Crystal	Symmetry	Theory	Remark	Result
HfPd9Ag2	P4/mmm	r²SCAN	-	elastic constant C11 206 GPa; elastic constant C12 149 GPa; elastic constant C13 146 GPa; elastic constant C33 204 GPa; elastic constant C44 80.7 GPa; elastic constant C66 79.9 GPa
Ag1 As2 Cu1 Rb4	C2/m, No. 12	HSE	-	calculated smallest direct gap 1.80 eV; calculated band gap with SOC 1.78 eV
Ni2PdSn4	R-3m	r²SCAN	-	⟨q_Bader⟩(Ni) -0.48 e; ⟨q_Bader⟩(Pd) -0.66 e; ⟨q_Bader⟩(Sn) 0.40 e
O3 Sn1 Zn1	R-3c, No. 167	r²SCAN shifted to the HSE06 gap	-	long-wavelength refractive index 1.97; high-frequency dielectric constant 3.88; refractive index at 589 nm 2.02; long-wavelength Δn 0.041; double refraction for 589 nm light 0.042; Abbe number 26
Au2SnGe	R-3m	r²SCAN	-	imaginary part of the dielectric constant due to interband transitions at 0.5 eV 34; imaginary part of the dielectric constant due to interband transitions at 0.75 eV 24; imaginary part of the dielectric constant due to interband transitions at 1 eV 19; imaginary part of the dielectric constant due to interband transitions at 1.25 eV 20; imaginary part of the dielectric constant due to interband transitions at 1.5 eV 22; imaginary part of the dielectric constant due to interband transitions at 2 eV 20
Ag5 F2 S2	C2/m, No. 12	r²SCAN	-	atomic volume 18 Å³/atom
Ga2 Ni4 Sr1 Y2	C2/m, No. 12	r²SCAN	-	imaginary part of the dielectric constant due to interband transitions at 0.5 eV 76; imaginary part of the dielectric constant due to interband transitions at 0.75 eV 49; imaginary part of the dielectric constant due to interband transitions at 1 eV 37; imaginary part of the dielectric constant due to interband transitions at 1.25 eV 24; imaginary part of the dielectric constant due to interband transitions at 1.5 eV 19; imaginary part of the dielectric constant due to interband transitions at 2 eV 14
Co1 P2	Pnnm, No. 58	r²SCAN	-	ΔHf -0.5 eV atom⁻¹
Be1 H4 Li2	I-42m, No. 121	r²SCAN	-	ΔHf -0.3 eV atom⁻¹
Nd4PdO7	P-1	r²SCAN shifted to the HSE06 gap	-	refractive index n at 28° from [010] (λ = 589 nm) 2.07; n(589 nm) at 26° from the a axis 2.22; RI at 589 nm (along c) 2.37
Cd1 Mg1 S2	P3m1, No. 156	r²SCAN	-	conduction-band effective mass 0.23 m_0
Cu2 O6 Pb1 Te1	P1, No. 1	r²SCAN	-	conduction-band effective mass at 5° from [10−1] 0.88 m_0; conduction-band effective mass at 2° from [101] 4.5 m_0
Cl1 La1 Po1	P4/nmm, No. 129	r²SCAN+rVV10	-	energy separation between the two highest valence bands 0.00 eV
Fe3 Mn1 Zr2	R-3m, No. 166	r²SCAN	-	abs(CQ) for Mn 41.2 MHz; highest ν_NQR(Mn) 12.4 MHz; EFG Vzz (Fe) -5.49 ×10²¹ V/m²; EFG asymmetry parameter η at the Fe site 0.14
Ba2PdCuSb2	P-6m2	r²SCAN+rVV10	-	reflectivity for light of wavelength 450 nm 28 %; reflectivity for light of wavelength 550 nm 39 %; reflectivity for light of wavelength 633 nm 39 %; reflectivity for light of wavelength 650 nm 39 %
C12H11Br2NO4	P-1, No. 2	r²SCAN+rVV10	-	conduction-band effective mass 8.40 m_0
C4 Ca1 Co3 O12	P1, No. 1	r²SCAN+U	-	elastic constant C44 39.6 GPa; elastic constant C55 33.4 GPa; elastic constant C66 35.3 GPa; elastic constant C14 -6.1 GPa; elastic constant C15 -16.4 GPa; elastic constant C16 -15.6 GPa
Fe2 Pt1 Ta1	I-4m2, No. 119	r²SCAN	-	magnitude of ms(Ta) with SOC 0.46 μB; magnitude of ms(Fe) with SOC 2.56 μB; total spin moment (SOC included) 4.23 μB per formula unit
Al1 Ga2 Mg2	P4/mbm, No. 127	r²SCAN	-	4s-projected local density of states at the Fermi level per eV per gallium atom 0.078; 4p-projected local density of states at the Fermi level per eV per gallium atom 0.44; 3p-projected local density of states at the Fermi level per eV per aluminum atom 0.36
Bi1 Cu3 S3	P212121, No. 19	r²SCAN	-	conduction-band density-of-states effective mass 2.9 m_0; effective density of states in the conduction band at 300 K 1.2e+20 cm^-3; energy of the next conduction band above the lowest one 0.00 eV; hole eff. mass 1.2 m_0; DOS effective mass m*_DOS (holes) 1.6 m_0; effective density of states at the valence band edge at 300 K 5.1e+19 cm^-3
B1 La1 Pt3	P4mm, No. 99	r²SCAN	-	unscreened free-electron (Drude) plasma energy 3.61 eV; energy of the lowest-lying plasmon 14.18 eV; percentage of solar radiation absorbed by an opaque slab 43 %; visible light transmittance of a 10 nm film 19 %; hyperbolic spectral bandwidth Δ(ħω) 0.00 eV; average imaginary part of the interband relative permittivity (800–2500 nm) 26
BaZr2S4	Cmcm	r²SCAN	-	C_abs/V of a small sphere in water (400–700 nm) 12 μm²/μm³; C_abs/V of a small sphere in water (700–1350 nm) 11 μm²/μm³
Pd2 Sc1 Sr1	P4/mmm, No. 123	r²SCAN	-	unscreened free-electron (Drude) plasma energy 4.97 eV; lowest of the three principal unscreened plasma energies 4.89 eV; energy of the lowest-lying plasmon 10.24 eV; localized surface plasmon resonance quality factor −ε1/ε2 at 633 nm 0.56; percentage of solar radiation absorbed by an opaque slab 40 %; visible light transmittance of a 10 nm film 42 %
Cu2AlTeSe2	Cmc21	r²SCAN	-	calculated electronic band gap 0.0 eV
C12H14BrCuN2	P-1, No. 2	r²SCAN+rVV10	-	number of 2p electrons per carbon atom in filled states 2.7; centroid of the occupied C 2p PDOS (E_VBM = 0) -6.05 eV; number of 4p electrons per bromine atom in filled states 5.7; centroid of the occupied Br 4p PDOS (E_VBM = 0) -2.09 eV
Cs1 Se5 Ti1 U1	Pmma, No. 51	r²SCAN+rVV10	-	6d-projected local density of states at the Fermi level per eV per uranium atom 0.10; 5f-projected local density of states at the Fermi level per eV per uranium atom 1.63; 3d-projected local density of states at the Fermi level per eV per titanium atom 0.37; 4p-projected local density of states at the Fermi level per eV per selenium atom 0.14
Cs3 K1 O8 Os2	P-3m1, No. 164	r²SCAN	-	net spin moment 0.0 μ_B/atom
Ba2YUO6	I4/m	r²SCAN+U	-	avg. Bader vol. (Ba) 23.9 Å3; avg. Bader vol. (Y) 12.2 Å3; avg. Bader vol. (U) 14.9 Å3; avg. Bader vol. (O) 15.0 Å3
Dy1 Pr1 S6 Yb2	P21/m, No. 11	r²SCAN+rVV10	4f moments left out	volume scaling exponent of the magnetic moment -0.20; incompressibility K 76.7 GPa
Bi2 P1 Sn4	R-3m, No. 166	r²SCAN+rVV10	-	number of 6p electrons per bismuth atom in filled states 3.2; occupied Bi 6p band centre relative to EF -2.69 eV; number of 3p electrons per phosphorus atom in filled states 3.6; occupied P 3p band centre relative to EF -3.44 eV
Al3 Ti1 Zr12	P4/mmm, No. 123	r²SCAN	-	distance between the nearest zirconium and aluminum atoms 3.09 Å; nearest-neighbour Zr–Zr distance 3.09 Å; distance between the nearest zirconium and titanium atoms 3.10 Å
CaIn(BO3)2	R-3	HSE	-	calculated electronic band gap 0.0 eV